Computed values

We ran r²SCAN+rVV10 on ordered Mn₂Ga₀.₅Al₀.₅ [Cmmm] (-3.6% biaxial strain in the (001) plane, other dimensions held) and found that its density of states within about 0.2 eV of the Fermi energy is 0.882 states/eV per atom, its E_strain is 56.59 meV atom⁻¹ and its average in-plane stress (σxx + σyy)/2 (tensile > 0) is -24.83 GPa.
When Ga2NP [P3m1] is calculated with DFT (LDA) (remark: doubtful: the average over energy may be far from the value at the Fermi level itself, and can even change the other way), the density of states within about 0.2 eV of the Fermi energy is 0.084 states/eV per atom.
We ran DFT (LDA) on P₂YZr [R3̄m] and found that its density of states within about 0.2 eV of the Fermi energy is 0.382 states/eV per atom and its Fermi-surface average of vF is 6.287 10⁵ m/s.
We ran DFT-HSE06 on Ba₂NaSr [Cmmm] and found that its density of states within about 0.2 eV of the Fermi energy is 1.119 states/eV per atom and its Fermi-surface average of vF is 2.746 10⁵ m/s.
When AlAs₄B₃ [R3m] is calculated with GFN1-xTB (tight binding), the density of states within about 0.2 eV of the Fermi energy is 0.045 states/eV per atom.
We ran DFT (LDA) on 1T-SiTe₂ (remark: doubtful) and found that its density of states within about 0.2 eV of the Fermi energy is 0.461 states/eV per atom and its Fermi-surface average of vF is 5.917 10⁵ m/s.
When orthorhombic PtSi [Pnma] is calculated with DFT (LDA), the density of states within about 0.2 eV of the Fermi energy is 0.244 states/eV per atom.
When Ge₂Nb [I4/mmm] (on the lattice of VGe2) is calculated with r²SCAN+SOC, the density of states within about 0.2 eV of the Fermi energy is 0.263 states/eV per atom and the Fermi-surface average of vF is 7.665 10⁵ m/s.
When Ba₂MnO₆Ta [Fm3̄m] is calculated with PBEsol+U (remark: not the ground state), the density of states within about 0.2 eV of the Fermi energy is 0.148 states/eV per atom, the spin polarization around the Fermi energy is 100 % and the largest single-site spin moment (m_max) is 4.026 μB.
When Cu₃Hf [Pm3̄m] (on the lattice of VCu3) is calculated with DFT-PBEsol, the density of states within about 0.2 eV of the Fermi energy is 1.038 states/eV per atom and the Fermi-surface average of vF is 3.113 10⁵ m/s.
When O₆RuSr₂Zn [C2/m] is calculated with PBEsol+SOC, the density of states within about 0.2 eV of the Fermi energy is 0.433 states/eV per atom, the largest single-site spin moment (m_max) is 1.225 μB and the magnitude of the largest atomic orbital magnetic moment is 0.065 μB.
When Si [Cmcm] is calculated with DFT-PBEsol, the density of states within about 0.2 eV of the Fermi energy is 0.386 states/eV per atom and the Fermi-surface average of vF is 14.72 10⁵ m/s.
We ran AM05 on NiSiZn [P4₂/mmc] and found that its density of states within about 0.2 eV of the Fermi energy is 0.477 states/eV per atom.
When AgNi₅ [P4/mmm] (on the lattice of Pd5Ag) is calculated with LDA (VWN) (remark: doubtful: a control may not isolate what it is meant to, or may not be quite as described), the density of states within about 0.2 eV of the Fermi energy is 1.797 states/eV per atom, the spin polarization around the Fermi energy is -78.19 % and the largest single-site spin moment (m_max) is 0.711 μB.
We ran DFT (LDA) on MoNb₂P₄Ta [Pmm2] and found that its density of states within about 0.2 eV of the Fermi energy is 0.332 states/eV per atom.
We ran WC on AuBaP [P6₃/mmc] and found that its density of states within about 0.2 eV of the Fermi energy is 0.102 states/eV per atom.
We ran DFT-PBEsol on Ga₃GeIr₄ [P4/mmm] and found that its density of states within about 0.2 eV of the Fermi energy is 0.308 states/eV per atom, its polycrystalline shear modulus in the Voigt-Reuss-Hill approximation is 72.57 GPa, its aggregate Young's modulus Y (VRH) is 197.9 GPa, its elastic stiffness constant C11 is 424.5 GPa, its elastic stiffness constant C12 is 111.1 GPa and its elastic stiffness constant C13 is 200.8 GPa.
When Fe₂Mn [Cmcm] (-1.2% biaxial strain in the (100) plane) is calculated with mBEEF, the density of states within about 0.2 eV of the Fermi energy is 1.091 states/eV per atom.
When hexagonal Mn3Ge [P63/mmc] (+2.4% biaxial strain in the (11-20) plane) is calculated with DFT-HSE06, the density of states within about 0.2 eV of the Fermi energy is 0.535 states/eV per atom, the spin polarization around the Fermi energy is -51.76 %, the largest single-site spin moment (m_max) is 4.305 μB, the E_strain is 8.285 meV atom⁻¹ and the average in-plane stress (σxx + σyy)/2 (tensile > 0) is 3.168 GPa. Experimentally, unstrained Mn3Ge (D0_19, P63/mmc) has an ordered moment of 2.4 μB (for Mn, 77 K, composition Mn3.4Ge).
When Au2AgSn [P4/mmm] is calculated with vdW-DF3-opt2, the density of states within about 0.2 eV of the Fermi energy is 0.274 states/eV per atom and the Fermi-surface average of vF is 10.13 10⁵ m/s.
We ran rVV10 on HfPtSe₂Te₂ [Pm] and found that its density of states within about 0.2 eV of the Fermi energy is 0.217 states/eV per atom, its polycrystalline shear modulus in the Voigt-Reuss-Hill approximation is 14.98 GPa, its aggregate Young's modulus Y (VRH) is 38.97 GPa and its Voigt-Reuss-Hill Poisson ratio ν_VRH is 0.301.
We ran DFT-r2SCAN on TaGe2 [P6222] (+2.25% shear strain between [0001] and [1-100]) and found that its density of states within about 0.2 eV of the Fermi energy is 0.347 states/eV per atom, its E_strain is 2.791 meV atom⁻¹ and its shearing stress (τ) is 2.487 GPa.
When WPt3 [Pm-3m] (on the lattice of WNi3) is calculated with HISS, the density of states within about 0.2 eV of the Fermi energy is 0.951 states/eV per atom and the Fermi-surface average of vF is 4.538 10⁵ m/s.
When AlTaTi₂ [Fm3̄m] is calculated with DFT-r2SCAN, the density of states within about 0.2 eV of the Fermi energy is 0.978 states/eV per atom, the Fermi-surface average of vF is 3.332 10⁵ m/s, the directionally averaged bare plasma frequency is 4.382 eV and the ⟨ρλ⟩ (orientational average) is 9.375 10⁻¹⁶ Ω m².